Calculated properties

intermetallic SrMg6Zn4 (space group P-6m2) by PBEsol -> density of states within about 0.4 eV of the Fermi energy 0.383 states/eV per atom
titanium molybdenum tantalum sulfide TiMo2TaS8 (space group P-6m2), +1.6% uniaxial deformation along [1-100], cell otherwise fixed by r²SCAN+D3(BJ) -> density of states within about 0.4 eV of the Fermi energy 0.298 states/eV per atom, E_strained − E_unstrained 2.703 meV/atom, tension-positive uniaxial stress 3.198 GPa
Ba4W2SO7 (space group C2/m) by r²SCAN+rVV10 -> density of states within about 0.4 eV of the Fermi energy 0.315 states/eV per atom
palladium cobalt nickel antimonide Pd2CoNiSb8 (space group P-1) by LDA -> density of states within about 0.4 eV of the Fermi energy 0.477 states/eV per atom